{"formula": "NiCl on Al/Ni-terminated NiAl(110) with 7.5 preadsorbed Al(CH3) per nm²", "case": "A = 0.94 nm²", "xc": "rev-vdW-DF2", "remark": "the layer rearranges into a higher form than its reference, and a lower one may exist; an adsorbed state may be short-lived", "shortest bond from adsorbate Ni to surface Ni [Å]": 2.46, "shortest bond from adsorbate Ni to surface Al [Å]": 2.49, "shortest bond from adsorbate Cl to surface Al [Å]": 2.38, "Ni-Cl bond length within the adsorbate [Å]": 2.35}